First-principles data

crystal	case	functional	remark	ΔE‡ (from the adsorbed state) [eV]	ΔE‡ relative to the separated reactants [eV]
methylated amorphous SiO2 (a model of SiOCH), with 2.8 Si-CH3 and 1.4 OH per nm²	reaction FC6H4NH2 → C6H5FN* + H* (by N-H scission, opening one of the surface's Si-O bonds), 1.45 nm² cell	optB88-vdW//r2SCAN+rVV10	r2SCAN+rVV10 missed its lab check on barriers; one patch of a glass that a learned potential made; the slab may have a lower form	1.59	0.45